Computed values

Formula, Symmetry, Method, Remark, Alloy formation enthalpy from the Cmcm parent compounds Zr3CP and Hf3CP [meV/atom]
HfZr5C2P2, Amm2, HSE06, doubtful: it includes the strain energy of another functional's geometry, -5.599